formula & system & functional & remark & result \\
\hline
PtSn2/AlP(110) stack & - & r2SCAN with HSE06 band edges & this method failed its lab check & n-type barrier height 0.89 eV; p-type barrier height 1.37 eV \\
VN/O-terminated diamond(001) stack & - & r2SCAN with HSE06 band edges & this method failed its lab check & n-type barrier height 3.32 eV; p-type barrier height 1.97 eV \\
Mo3Ge/InGaAs2(001) stack & - & r2SCAN with HSE06 band edges & this method failed its lab check & n-type barrier height -0.05 eV; p-type barrier height 0.57 eV \\
Nb2AlC/AlN(0001) stack & - & r2SCAN with HSE06 band edges & this method failed its lab check & n-type barrier height 2.03 eV; p-type barrier height 3.58 eV \\
HfSiO4(101) with a Zn(0001) overlayer & - & r2SCAN+rVV10 with HSE06 band edges & - & n-type barrier height 3.09 eV \\
ErH2/β-Ga2O3(001) stack & - & r2SCAN with HSE06 band edges & this method failed its lab check; 4f levels left out & n-type barrier height -0.28 eV; p-type barrier height 4.46 eV \\
C2/c Cu6Sn5(110) on R-3m Ca2PI(10-11) & - & r2SCAN+rVV10 with HSE06 band edges & this method failed a lab check: a barrier's change between two metals on one substrate & n-type barrier height 1.08 eV; p-type barrier height 1.24 eV \\
TiTe/GaN(10-10) stack & - & r2SCAN with HSE06 band edges & this method failed its lab check & n-type barrier height 0.30 eV; p-type barrier height 2.85 eV \\
PdCu/4H-SiC(0001) stack & - & r2SCAN with HSE06 band edges & this method failed its lab check & n-type barrier height 1.60 eV; p-type barrier height 1.53 eV \\
I4/mmm VNi3(112) on I4_1/amd TbPO4(110) & - & r2SCAN+rVV10 with HSE06 band edges & this method failed a lab check: a barrier's change between two metals on one substrate; 4f levels left out & n-type barrier height 3.11 eV; p-type barrier height 4.80 eV \\
I4_1md TaAs(101) on Ia-3d Y3Al5O12(110) & - & r2SCAN+rVV10 with HSE06 band edges & this method failed a lab check: a barrier's change between two metals on one substrate & n-type barrier height 2.23 eV; p-type barrier height 4.02 eV \\
Pm-3m PdCu3(100) on Ia-3 Pr2O3(100) & - & r2SCAN+rVV10 with HSE06 band edges & this method failed a lab check: a barrier's change between two metals on one substrate; 4f levels left out & n-type barrier height 2.10 eV; p-type barrier height 2.95 eV \\
I4/mcm V5Si3(110) on R-3m SmSI(0001) & - & r2SCAN+rVV10 with HSE06 band edges & this method failed a lab check: a barrier's change between two metals on one substrate; 4f levels left out & n-type barrier height 0.43 eV; p-type barrier height 2.75 eV \\
amorphous Si0.6Al0.4O1.8–GaN interface & - & r2SCAN with hybrid band edges & a learned potential made the glass; this method failed a lab check: barrier for electrons & electron injection barrier 4.017 eV \\
C substituting for Si at the TiSi(001)/Si(111) interface & 1.95×10¹⁴ cm⁻² & DFT-r2SCAN & another sort of site lies lower; a lone dopant may differ; an idealized interface; this method failed its lab check & n-type Schottky barrier Φ_Bn 0.22 eV; Schottky barrier height to p-type material, φ_Bp 0.55 eV \\
the interface of NiSi(100) on Si(111) & - & DFT-r2SCAN & an idealized interface; this method failed its lab check & n-type Schottky barrier Φ_Bn 0.28 eV; Schottky barrier height to p-type material, φ_Bp 0.49 eV \\
Zr3In/AlAs(001) stack & - & r2SCAN with HSE06 band edges & this method failed its lab check & n-type barrier height 0.64 eV; p-type barrier height 1.36 eV \\
YCu5/CdZnTe2(001) stack & - & r2SCAN with HSE06 band edges & this method failed its lab check & n-type barrier height 0.28 eV; p-type barrier height 1.20 eV \\
ML MoTe2 in contact with TaN(100) & - & r2SCAN+rVV10 with HSE06 band edges & this method failed a lab check: a barrier's change between two contacts, against spectra & n-type barrier height 0.463 eV; p-type barrier height 0.913 eV \\
I4/mmm MoSi2(110) on P-3m1 BaMg2As2(0001) & - & r2SCAN+rVV10 with HSE06 band edges & this method failed a lab check: a barrier's change between two metals on one substrate & n-type barrier height 0.28 eV; p-type barrier height 1.29 eV \\
HfOs on SiGe(001) & - & r2SCAN with HSE06 band edges & this method failed its lab check & n-type barrier height 0.61 eV; p-type barrier height 0.42 eV \\
Pm-3m PrCd(100) on I-42d CuPN2(101) & - & r2SCAN+rVV10 with HSE06 band edges & this method failed a lab check: a barrier's change between two metals on one substrate; 4f levels left out & n-type barrier height 1.54 eV; p-type barrier height 1.75 eV \\
Ti3Pd5/Si(111) stack & - & r2SCAN with HSE06 band edges & this method failed its lab check & n-type barrier height 0.53 eV; p-type barrier height 0.59 eV \\
CrB/H-terminated diamond(110) stack & - & r2SCAN with HSE06 band edges & this method failed its lab check & n-type barrier height 4.98 eV; p-type barrier height 0.32 eV \\